First-principles data

* Sr3NiO (Pm-3m, no. 221): PET-OMat-S (machine-learned potential) K_0 34 GPa
* SnZrO3 (Amm2, no. 38), biaxial ε_∥ = -0.5%, (010) plane: LMBJ directional harmonic mean hole mass ⟨1/m_h*⟩⁻¹ 0.666 m_e
* Sc2Ge2O7 (scandium digermanate) (C2/c, no. 15): DFT (PBEsol) (remark: doubtful) directional harmonic mean hole mass ⟨1/m_h*⟩⁻¹ 2.796 m_e
* SnAs2Se2Te2 (I-4m2, no. 119): r2SCAN meta-GGA (remark: doubtful) density of states within about 0.2 eV of the Fermi energy 0.321 states/eV per atom
* SrZnBiF (P4/nmm, no. 129), biaxial ε_∥ = +1%, (001) plane: N12 elastic strain energy 0.941 meV per atom, half-trace of the in-plane stress tensor (compression negative) 0.800 GPa
* HfRh5 (Cmmm, no. 65), biaxially strained by +3% in the (100) plane, cell otherwise fixed: r2SCAN meta-GGA (remark: doubtful) elastic strain energy 40.47 meV per atom
* SrPbLa2CoTe2O12 (R3, no. 146): DFT (PBEsol) (remark: doubtful: two programs disagree under PBEsol) magnetic moment per atom 0.16 Bohr magnetons per atom
* In2Al3AsP4 (R3m, no. 160): DFT (PBEsol) average volume per atom 22.8 Å³/atom